Simulation summary

DFT (r2SCAN) run on Cu3WMg2 (P4/mmm, no. 123), on the lattice of Mg2WRh3 finished: ρ_0 × λ (∥ c) = 17.98 10⁻¹⁶ Ω m²
mTASK run on WScAcO6 (P312, no. 149) finished: directional harmonic mean hole mass ⟨1/m_h*⟩⁻¹ = 0.922 m_e
r2SCAN+rVV10 run on InHgMoF6 (P312, no. 149) (remark: doubtful: it relaxed to a cell whose proportions differ from the given one's by over 8%) finished: largest on-site spin moment = 0.654 μB
DFT (r2SCAN) run on Al8La3Ba (P3m1, no. 156) finished: ρ(300 K) = 75.6 μΩ-cm
r2SCAN-L run on GaIn2Zr (I4/mmm, no. 139), at 1 GPa finished: calculated band-gap energy = 0.00 eV
GFN1-xTB (tight binding) run on Al5P2As3 (I-4m2, no. 119) finished: single-crystal elastic constant C44 = 41.86 GPa, Poisson's ratio from the Hill-averaged bulk and shear moduli = 0.301, empirically predicted hardness H_V = 4.761 GPa, polycrystalline longitudinal elastic wave velocity v_l = 5.835 km/s, S-wave velocity of the polycrystalline material = 3.114 km/s, elastic Debye temperature θ_D = 372.3 K
DFT (r2SCAN) run on InTlNa2F6 (R3, no. 146), +1.5% shear strain between [0001] and [11-20] (remark: without LO-TO splitting) finished: highest Γ-point phonon frequency = 472 1/cm
PET-MAD-S 1.6 (machine-learned potential) run on Cd4SSeTe2 (R3m), -0.5% biaxial strain in the (0001) plane finished: cell volume per atom = 30.8 Å³ per atom
PBEsol+SOC run on NdCsS2 (P63/mmc, no. 194), at 2 GPa finished: net magnetization = 0.74 μB/atom
AM05 run on Zn4OTe3 (P-43m, no. 215), +1.5% biaxial strain in the (001) plane finished: strain energy = 1.807 meV atom⁻¹, half-trace of the in-plane stress tensor (compression negative) = 0.890 GPa
DFT-LDA run on Al2CuRh3 (P4/mmm, no. 123) finished: density of states N(E) averaged over approximately E_F ± 0.4 eV = 0.614 states/eV per atom
hybrid DFT (HSE06) run on Zn2Ru2CaB (P4/mmm, no. 123) finished: bulk modulus K = 115 GPa
DFT (PBEsol) run on AlZr (P4/mmm, no. 123) finished: 300 K lattice-scattering resistivity in the basal plane = 17.26 μΩ-cm, ρ_ph(300 K) along c = 28.79 μΩ-cm, electron-phonon coupling strength λ = 0.519, mean free path of electrons at room temperature = 5.208 nm; vs expt.: AlZr (Cmcm): resistivity 105 μΩ cm (293 K)
r2SCAN+D3(BJ) run on Ti3Zr3Te4 (Amm2, no. 38) finished: ρ_calc = 6.521 g/cm³, mean NN distance = 2.863 Å, length of lattice vector a = 5.106 Å, b-axis length = 5.106 Å, lattice parameter c = 18.12 Å, average distance d_avg from Zr to the 10 nearest atoms = 3.069 Å
DFT (r2SCAN) run on HgCdMgSeTe2 (P1, no. 1) finished: highest Γ-point phonon frequency of the simulation cell = 267.7 1/cm, ΔH_mix relative to Cd2HgSeTe2 (Cm) and Mg2HgSeTe2 (Cm) = -6.505 meV atom⁻¹
DFT (PBEsol) run on ZnRhLa2C (P4/mmm, no. 123) (remark: without LO-TO splitting) finished: highest Γ-point phonon frequency = 724 1/cm